Computed values

formula  symmetry  case  theory  formation energy [eV per atom]
CaZn2CoTe4  P3m1  -  r2SCAN meta-GGA  -0.74
CdSn2As  P-3m1, #164  -  r²SCAN+rVV10  -0.07
VAs (vanadium arsenide)  P6_3/mmc, #194  -  r2SCAN meta-GGA  -0.55
Cu2HgO4  P-1, #2  no spin  r²SCAN+rVV10  -0.51
La2VTe5  P1  -  r²SCAN+rVV10  -1.36
Sc2HfSi  P63/mmc  -  r2SCAN meta-GGA  -0.24
B20 manganese monogermanide  -  -  r2SCAN meta-GGA  -0.07
Cu2ZrRuO6  Ibca, #73  -  r2SCAN meta-GGA  -1.66